First-principles data

An O atom (bonded to 1 In, 1 Ga and 1 Zn; 2.93 Å from the defect) at an O vacancy holding one H (charge -1; as H on metal; the missing O was bonded to 2 In, 1 Ga and 1 Zn; nearest metals Zn at 2.1 Å, Ga at 2.2 Å, In at 2.6 Å, Ga at 3.2 Å and In at 3.2 Å) in InGaZnO$_4$ (amorphous, low density, 4.75 g/cm³) was studied in HSE06 on r2SCAN geometries (remark: such values missed their lab check; a learned potential made the glass; it may ionize in a larger cell; metals trap two of the electrons, and in HSE06 such forms are almost never as stable as charge +1; includes a lasting rearrangement of the glass), where its NQCC C_Q for ¹⁷O equals 4.42 MHz.
Within HSE06 hybrid DFT, the F$_{\mathrm{O}}$–V$_{\mathrm{Si}}$ center in quartz (SiO$_2$) (P3$_2$21) (charge 0, spin 1/2, about C1 symmetry, nucleus: Si with 4 O at 1.61 to 1.65 Å, 1.65 Å from the atom with the most spin) is found to have a spin-up minus spin-down electron count in the atom's Voronoi cell of -0.002 electrons, a spin-up minus spin-down s occupation in the atom's PAW sphere of -0.005 electrons, a l = 1 component of the spin population in the atom's PAW sphere of -0.009 electrons and a d contribution to the site's PAW-sphere spin magnetisation of 0.006 electrons.